crystal  symmetry  system  theory  result  measured
Al₇InN₂P₆  Pmm2, orthorhombic  -  DFT (PBEsol)  crystallographic density Dx 2.987 g cm⁻³; average nearest-neighbor distance 2.169 Å; a 3.686 Å; b-axis length 7.468 Å; unit-cell parameter c 10.45 Å; mean distance d_avg of the 4 nearest atoms from the P site 2.360 Å  -
TaS2  P42/mnm  -  r2SCAN meta-GGA  crystallographic density Dx 6.734 g cm⁻³; average nearest-neighbor distance 2.418 Å; a 6.000 Å; unit-cell parameter c 3.358 Å; mean distance d_avg of the 3 nearest atoms from the S site 2.446 Å  TaS2 (hexagonal): density 6.86 g/cm³ (298 K)
NiCo₃Ca₂Si₄  C222, orthorhombic  -  DFT (PBEsol)  crystallographic density Dx 4.881 g cm⁻³; average nearest-neighbor distance 2.396 Å; a 5.446 Å; b-axis length 9.816 Å; unit-cell parameter c 5.448 Å; mean distance d_avg of the 16 nearest atoms from the Ca site 3.064 Å  -
zinc telluride  R3m, rhombohedral  -  HSE06 hybrid DFT  crystallographic density Dx 5.521 g cm⁻³; average nearest-neighbor distance 2.660 Å; a 4.339 Å; unit-cell parameter c 32.04 Å; mean distance d_avg of the 4 nearest atoms from the Zn site 2.661 Å  ZnTe (zincblende, F-43m): density 5.7 g/cm³
Ga₂Hf₅Si₃  R3̄m, rhombohedral  -  r2SCAN meta-GGA  crystallographic density Dx 9.385 g cm⁻³; average nearest-neighbor distance 2.664 Å; a 3.671 Å; unit-cell parameter c 50.77 Å; mean distance d_avg of the 6 nearest atoms from the Si site 2.627 Å  -
LaAlS3  R-3c  -  r2SCAN meta-GGA  crystallographic density Dx 4.253 g cm⁻³; average nearest-neighbor distance 2.489 Å; a 6.754 Å; unit-cell parameter c 15.54 Å; mean distance d_avg of the 2 nearest atoms from the S site 2.403 Å  -
CuCoNi₄Ru₂  C222, orthorhombic  -  DFT (PBEsol)  crystallographic density Dx 10.38 g cm⁻³; average nearest-neighbor distance 2.483 Å; a 4.991 Å; b-axis length 7.138 Å; unit-cell parameter c 5.024 Å; mean distance d_avg of the 12 nearest atoms from the Ni site 2.511 Å  -
GaAgSO  P1, triclinic  P1 chemical order, 60% hetero-pairs  r2SCAN meta-GGA  crystallographic density Dx 5.481 g cm⁻³; average nearest-neighbor distance 2.104 Å; a 5.793 Å; b-axis length 6.216 Å; unit-cell parameter c 7.667 Å  -
BiNS₂F₆  Cmmm, orthorhombic  -  HSE06+D3  crystallographic density Dx 3.605 g cm⁻³; average nearest-neighbor distance 1.839 Å; unit-cell parameter c 6.225 Å; mean radius of the first coordination shell around the sulfur site 1.471 Å  -
Z-phase TaCrN  P4/nmm  -  r2SCAN meta-GGA  crystallographic density Dx 12.37 g cm⁻³; average nearest-neighbor distance 2.109 Å; a 2.996 Å; unit-cell parameter c 7.387 Å; mean radius of the first coordination shell around the chromium site 2.089 Å  -
Co₂Nb₂GeSi  Pmc2₁, orthorhombic  -  r2SCAN meta-GGA  crystallographic density Dx 8.261 g cm⁻³; average nearest-neighbor distance 2.405 Å; a 3.677 Å; b-axis length 7.059 Å; unit-cell parameter c 6.263 Å; mean distance d_avg of the 4 nearest atoms from the Co site 2.335 Å  -
ZnAg₂SiSSe₃  Cm, monoclinic  (001) biaxial strain, ε = -2.4%  r2SCAN meta-GGA  crystallographic density Dx 5.225 g cm⁻³; average nearest-neighbor distance 2.326 Å; shortest Se nearest-neighbour distance 2.228 Å; maximum first-shell bond length around selenium 3.479 Å; strain perpendicular to the (001) plane 3.470 %  -
Pd6In2SnSb  P-6m2  -  r2SCAN meta-GGA  crystallographic density Dx 9.750 g cm⁻³; average nearest-neighbor distance 2.677 Å; a 4.424 Å; unit-cell parameter c 11.14 Å; mean distance d_avg of the 11 nearest atoms from the Pd site 2.857 Å  -
InTi₃N  Pm3̄m, cubic  -2.4% [001] uniaxial strain  r2SCAN meta-GGA  crystallographic density Dx 6.155 g cm⁻³; average nearest-neighbor distance 2.255 Å; shortest In nearest-neighbour distance 2.945 Å; maximum first-shell bond length around indium 2.998 Å; strain averaged over the two transverse directions 1.261 %  unstrained InTi3N (cubic, Pm-3m): density 6.15 g/cm³ (X-ray density)
SnAu₂P₂  P3̄m1, trigonal  -  r2SCAN meta-GGA  crystallographic density Dx 9.740 g cm⁻³; average nearest-neighbor distance 2.596 Å; a 3.946 Å; mean distance d_avg of the 7 nearest atoms from the Au site 2.727 Å  -
ordered MgAs₀.₅Sb₁.₅  Cmc2₁, orthorhombic  -  r2SCAN meta-GGA  crystallographic density Dx 4.157 g cm⁻³; average nearest-neighbor distance 2.692 Å; a 13.72 Å; b-axis length 7.749 Å; unit-cell parameter c 7.345 Å; mean distance d_avg of the 4 nearest atoms from the As site 2.659 Å  -
AuRhCo  P4/nmm, tetragonal  -  DFT (PBEsol)  crystallographic density Dx 14.42 g cm⁻³; average nearest-neighbor distance 2.581 Å; a 2.703 Å; unit-cell parameter c 11.31 Å; mean distance d_avg of the 12 nearest atoms from the Co site 2.641 Å  -
Al₃Co₄W  I4/mmm, tetragonal  -  r2SCAN meta-GGA  crystallographic density Dx 8.626 g cm⁻³; average nearest-neighbor distance 2.496 Å; a 4.103 Å; unit-cell parameter c 11.45 Å; mean distance d_avg of the 8 nearest atoms from the Co site 2.501 Å  -
TaV2C2  P63/mmc  -  DFT (PBEsol)  crystallographic density Dx 8.976 g cm⁻³; average nearest-neighbor distance 2.053 Å; a 3.047 Å; unit-cell parameter c 14.12 Å; mean distance d_avg of the 3 nearest atoms from the V site 2.010 Å  -
Pt₇Mn  I4/mmm, tetragonal  +0.75% [001] uniaxial strain  DFT (PBEsol)  crystallographic density Dx 19.87 g cm⁻³; strain averaged over the two transverse directions -0.280 %  -
iron metagermanate  Cmcm, orthorhombic  -  r2SCAN meta-GGA  crystallographic density Dx 6.246 g cm⁻³; average nearest-neighbor distance 1.940 Å; a 2.826 Å; b-axis length 9.580 Å; unit-cell parameter c 6.933 Å; mean distance d_avg of the 8 nearest atoms from the Fe site 2.281 Å  -
TaSn2S6  R-3  -  r2SCAN+D3(BJ)  crystallographic density Dx 4.984 g cm⁻³; average nearest-neighbor distance 2.495 Å; a 6.341 Å; unit-cell parameter c 17.53 Å; mean distance d_avg of the 6 nearest atoms from the Ta site 2.468 Å  -
InBiSi2O7  C2  -  r2SCAN meta-GGA  crystallographic density Dx 5.815 g cm⁻³; average nearest-neighbor distance 1.732 Å; a 6.902 Å; b-axis length 8.825 Å; unit-cell parameter c 4.686 Å; lattice angle β of the conventional cell 100.2 degrees  -
PbGeSi  P3̄m1, trigonal  -  r2SCAN meta-GGA  crystallographic density Dx 6.406 g cm⁻³; average nearest-neighbor distance 2.508 Å; a 3.784 Å; unit-cell parameter c 12.88 Å; mean distance d_avg of the 4 nearest atoms from the Pb site 3.541 Å  -